Compound; Space group; Case; Theory; Result
Rh2CoBi; I4/mmm; up-up-down magnetic order; PBEsol+SOC; magnetic moment 0.17 μ_B/atom
ordered Ge0.5Sn0.5S0.5Se1.5; Cm; keeping the TiSnSSe3 lattice; r²SCAN+rVV10; "mean nearest-neighbor separation 2.557 Å; average Ge-site bond length (6 nearest neighbors) 2.550 Å"
C2H9N11O8; C2/c; P = 1 GPa; DD-r²SCANH; calculated Eg 6.19 eV
Ni7Cu2; P-31m; P = 8 GPa; HSE06; calculated Eg 0.00 eV